Computed values

## MgLa2ZrO6 (P21/c), +0.75% uniaxial strain along [100]
MACE-MPA-0 (machine-learned potential) results
energy relative to the unstrained cell: 0.447 meV/atom
uniaxial stress, positive in tension: 1.411 GPa

## monoclinic indium disilicate (C2/m), +0.75% isotropic strain within the (100) plane
DFT (PBE) results
energy relative to the unstrained cell: 0.838 meV/atom
mean in-plane stress, positive in tension: 1.689 GPa